Computed values

crystal & space group & system & method & defect formation enthalpy ΔH$_f$ [eV] \\
\hline
Mg3CdSn2O8 & C2/m & neutral Mg vacancy (4-fold site), 28-atom cell, from the pure elements & MACE-MPA-0 (machine-learned potential) & 7.5 \\